Simulation summary

* amorphous Ga28Ge14Te58: r2SCAN+rVV10 (remark: a learned potential made the glass) density (d) 5.376 g cm⁻³, tensile modulus 29.4 GPa, average atomic coordination 3.13, mean bond length ⟨d⟩ 2.681 Å, energy of formation ΔEf -0.188 eV per atom
* non-crystalline Mo–Ti–Co (51 at.% Mo, 37 at.% Ti and 12 at.% Co): DFT-r2SCAN (remark: a learned potential made the glass) density (d) 7.841 g cm⁻³, average atomic coordination 12.9, mean bond length ⟨d⟩ 2.846 Å, energy of formation ΔEf 0.107 eV per atom
* non-crystalline WTa (atomic ratio W:Ta = 60:40): DFT-r2SCAN (remark: a learned potential made the glass) density (d) 17.52 g cm⁻³, average atomic coordination 12.8, mean bond length ⟨d⟩ 2.930 Å, energy of formation ΔEf 0.265 eV per atom
* SiLaPCaOx glass (Si:La:P:Ca = 54:21:14:11): r2SCAN+rVV10 (remark: a learned potential made the glass) density (d) 3.443 g cm⁻³, tensile modulus 71.3 GPa, average cation coordination number 4.95, mean bond length ⟨d⟩ 1.998 Å, energy of formation ΔEf -3.13 eV per atom
* amorphous Si50Ca32Y18 oxynitride with 24% N: r2SCAN+rVV10 (remark: a learned potential made the glass) density (d) 3.344 g cm⁻³, tensile modulus 102 GPa, average cation coordination number 5.14, mean bond length ⟨d⟩ 2.110 Å, energy of formation ΔEf -2.84 eV per atom
* non-crystalline Co–Ta–Fe–B (59 at.% Co, 20 at.% Ta, 15 at.% Fe and 6 at.% B): DFT-r2SCAN (remark: a learned potential made the glass) density (d) 11.00 g cm⁻³, average atomic coordination 12.3, mean bond length ⟨d⟩ 2.577 Å, energy of formation ΔEf 0.0386 eV per atom
* zirconium silicon oxide glass (Zr0.62Si0.38O2): r2SCAN+rVV10 (remark: a learned potential made the glass) density (d) 4.275 g cm⁻³, tensile modulus 108 GPa, average cation coordination number 5.44, mean bond length ⟨d⟩ 1.994 Å, energy of formation ΔEf -3.36 eV per atom
* aluminum barium titanium oxide glass (Ba/(Al+Ba+Ti) = 0.1, Ti/(Al+Ba+Ti) = 0.1): r2SCAN+rVV10 (remark: a learned potential made the glass) density (d) 3.576 g cm⁻³, tensile modulus 123 GPa, average cation coordination number 5.02, mean bond length ⟨d⟩ 2.007 Å, energy of formation ΔEf -3.26 eV per atom
* amorphous Sn43Zn35Mg22 oxide: r2SCAN+rVV10 (remark: a learned potential made the glass) density (d) 5.772 g cm⁻³, tensile modulus 124 GPa, average cation coordination number 5.16, mean bond length ⟨d⟩ 2.042 Å, energy of formation ΔEf -1.93 eV per atom
* TaZrHfOx glass (Ta:Zr:Hf = 44:37:19): r2SCAN+rVV10 (remark: a learned potential made the glass) density (d) 7.059 g cm⁻³, tensile modulus 109 GPa, average cation coordination number 6.05, mean bond length ⟨d⟩ 2.056 Å, energy of formation ΔEf -3.36 eV per atom
* In-Zn-Ga-O glass (cation ratio In:Zn:Ga = 50:35:15): r2SCAN+rVV10 (remark: a learned potential made the glass) density (d) 6.315 g cm⁻³, tensile modulus 102 GPa, average cation coordination number 4.98, mean bond length ⟨d⟩ 2.073 Å, energy of formation ΔEf -1.74 eV per atom
* AlHfGaOx glass (Al:Hf:Ga = 44:31:25): r2SCAN+rVV10 (remark: a learned potential made the glass) density (d) 5.906 g cm⁻³, tensile modulus 134 GPa, average cation coordination number 5.11, mean bond length ⟨d⟩ 1.940 Å, energy of formation ΔEf -3.09 eV per atom